Formula  Symmetry  System  Method  Remark  Result
Bi2O2Se  C2/c  (100) surface, 4.1 Å film  SevenNet-l3i5+D3(BJ) (machine-learned potential)  -  γ_surf 0.46 J m-2
CsCaAt3  Cmcm  I substituting for At (4-fold site), 8.33% I  r2SCAN  -  lattice constant a 4.782 angstrom; b-axis length 16.26 angstrom; c-axis lattice parameter 12.38 angstrom; mean dopant-site bond length (CN = 2) 3.147 angstrom; change in cell volume per atom -0.502 %
intermetallic Hf4Zr3Ti  Pmn2_1  -  SevenNet-l3i5 (machine-learned potential)  -  min. optical phonon freq. at Γ (imag. as negative) 40.46 cm^-1
Zn4Cd2S3Te3  P3m1  neutral S-site vacancy (VS) (next to 4 Zn), 48-atom cell, from the pure elements  r2SCAN+D3(BJ)-ATM+SOC  doubtful: it includes the strain energy of another functional's geometry  formation energy E_f 3.66 eV